crystal & symmetry & case & theory & remark & result \\
\hline
Mo(CO)2 adsorbed on Si-terminated Mo3Si(110) & - & - & RPBE//rev-vdW-DF2 & the same calculation in rev-vdW-DF2 missed its lab check & E$_f$ (vs. Mo(s), CH$_4$(g), H$_2$O(g), H$_2$(g)) 3.64 eV \\
La-substituted GaN in the layered hexagonal phase, kept flat, with La at 33.3% cation-site occupancy & - & Ga$_{32}$La$_{16}$N$_{48}$ SQS supercell, one configuration, coherent with wurtzite (0001) at 0% biaxial strain & r2SCAN & the same calculation in HSE06 missed its lab check & theoretical band gap (counting any defect levels) 1.08 eV \\
gas-phase reaction CH2CHNH2 → CH2CNH + H2 & - & - & RPBE//PBE0-D3(BJ) & not checked against measurements & Δ$_r$H(298 K) 103.4 kJ/mol \\
GaInO$_4$Zn & P2/m & Au substituting for Ga (AuGa), ordered-cation model, ground-state structure for each q & r2SCAN & not checked against measurements & V$_{rel}$ (q = 0) 8.6 Å³; slope of the defect formation energy versus biaxial strain in the (001) plane (tensile positive) for charge state 0 -146 meV/%; strain derivative of the defect formation energy under uniaxial tension along [100], charge state 0 6 meV/% \\
amorphous In-Ga-Zn oxide (In:Ga:Zn = 5:1:6) & - & mean spectrum of 8 random O atoms, defect-free, quenched sample 4, 1 eV broadening, energy scale calibrated to ZnO's measured peak & r2SCAN with a full core hole & such values missed their lab check; a learned potential made the glass & O K-edge XANES onset energy at σ = 0.25 Mb 531.63 eV; O K-edge absorption centroid position in the 528–548 eV window 538.45 eV; energy position of peak 1 of 2 in the O K-edge X-ray absorption near-edge structure 533.5 eV; O K-edge absorption peak energy (2nd of 2 peaks) 535.3 eV \\
amorphous In-Ga-Zn oxide (In:Ga:Zn = 1:1:2) & - & O atom (neighbours Ga at 1.84 Å (which has 5 O), Zn at 1.91 Å (4 O), Zn at 1.97 Å (4 O)), defect-free, quenched sample 3, 1 eV broadening, energy scale calibrated to ZnO's measured peak & LAK with a full core hole on r2SCAN geometries & such values missed their lab check; a learned potential made the glass & O K-edge XANES onset energy at σ = 0.25 Mb 532.00 eV; O K-edge absorption centroid position in the 528–548 eV window 538.69 eV; energy position of peak 1 of 3 in the O K-edge X-ray absorption near-edge structure 533.9 eV; O K-edge absorption peak energy (2nd of 3 peaks) 537.3 eV; energy position of peak 3 of 3 in the O K-edge absorption spectrum 546.2 eV \\
OH overlayer on tetragonal MoSi$_2$(110) (mixed Mo/Si termination) & - & cell cross-section 1.25 nm^2 & r2SCAN+rVV10//rev-vdW-DF2 & not checked against measurements; at best metastable in rev-vdW-DF2 & mean reaction energy per adsorbate for forming the adlayer from H$_2$O(g) and H$_2$(g), at 8.0 nm⁻² -0.75 eV; mean reaction energy per adsorbate for forming the adlayer from H$_2$O(g) and H$_2$(g), at 11.2 nm⁻² -0.74 eV; mean reaction energy per adsorbate for forming the adlayer from H$_2$O(g) and H$_2$(g), at 12.8 nm⁻² -0.70 eV; mean reaction energy per adsorbate for forming the adlayer from H$_2$O(g) and H$_2$(g), at 13.6 nm⁻² -0.63 eV; mean reaction energy per adsorbate for forming the adlayer from H$_2$O(g) and H$_2$(g), at 16.8 nm⁻² -0.37 eV \\
non-crystalline Si$_3$N$_4$ with 4.3 surface NH$_2$ and 4.3 surface NH per square nanometer & - & reaction Ru(tmm)(CO)3 → Ru(tmm)(CO)2* + CO (Ru(tmm)(CO)3 = tricarbonyl(trimethylenemethane)ruthenium) at a full inhibitor layer of butanal (bound by butanal → C4H8O*; 0.9 per nm²), simulation cell cross-section 1.16 nm² & ωB97M-V//r2SCAN+rVV10 & not checked against measurements; its edge-sharing tetrahedra may be unusually reactive; one patch of a glass that a learned potential made; the slab has a lower form & energy change of reaction from isolated reactants to adsorbed products -0.31 eV; reaction energy from the separated reactants to the separated products 0.08 eV \\
hydroxylated bixbyite In$_2$O$_3$ (111) slab, 3.4 bridging OH per nm², 3.4 OH per nm² replaced by Br & - & reaction OH(surface) + HBr(g) → Br(surface) + H2O(g), 1.78 nm^2 surface supercell & HSE06//r2SCAN+rVV10 & not checked against measurements & average reaction energy from zero to this coverage -0.85 eV; mean ΔE$_{rxn}$ from 2.3 nm⁻² up to this coverage -0.41 eV \\
CaGeO$_3$ in its perovskite form & - & space group Pnma, zero stress, pseudocubic axes with a ≤ b ≤ c & PBEsol & - & lattice parameter along the a axis 3.725 Å; cell length b 3.734 Å; lattice parameter c 3.734 Å; unit-cell volume per formula unit (V/Z) 51.94 Å³ \\
gaseous Ir(EtCp)⁺ & - & doublet, cation of: (ethylcyclopentadienyl)iridium & ωB97X-D3(BJ) & - & zero-point energy correction 3.823 eV \\
Pt$_5$SbSi & P4/mmm & r²SCAN geometry & PBEsol + Boltzmann transport with a constant relaxation time & the same calculation in r2SCAN missed its lab check on Hall coefficients for a constant mean free path & ordinary Hall effect (OHE) coefficient in a weak a-axis magnetic field at 295 K (negative for electrons) -3.09 ×10⁻¹⁰ m³/C; 295 K low-field ordinary Hall coefficient (B along c, electrons negative, holes positive) 3.11 ×10⁻¹⁰ m³/C; orientation-averaged normal Hall coefficient at 295 K (low field, negative for n-type conduction) -1.03 ×10⁻¹⁰ m³/C \\